Computed values

We ran RPBE on r2SCAN geometries on Hf solute in cubic ruthenium monosilicide in Pm-3m (Δμ_i ≤ 0 and vacancy E_f ≥ 0 as the only bounds on the rich limits, no limits from other compounds) (remark: the same calculation in r2SCAN missed its lab check; may not be converged with the cell's size; this route is in doubt) and found that its activation energy for Ru-vacancy-mediated diffusion at equilibrium under Ru-rich conditions, referenced to the most stable site is 5.93 eV and its equilibrium activation energy for diffusion by the Ru vacancy mechanism, relative to its most stable site (Si-rich limit) is 4.51 eV.

We ran RPBE on r2SCAN geometries on dissolved Ca in RuAl in Pm-3m (rich limits set by the pure elements or spontaneous vacancies, ignoring other compounds) (remark: the same calculation in r2SCAN missed its lab check; this route is in doubt) and found that its activation energy for Ru-vacancy-mediated diffusion at equilibrium under Ru-rich conditions, referenced to the most stable site is 3.45 eV, its equilibrium activation energy for diffusion by the Al vacancy mechanism, relative to its most stable site (Ru-rich limit) is 4.97 eV, its equilibrium activation energy for diffusion by the Ru vacancy mechanism, relative to its most stable site (Al-rich limit) is 2.09 eV and its activation energy for Al-vacancy-mediated diffusion at equilibrium under Al-rich conditions, referenced to the most stable site is 8.69 eV.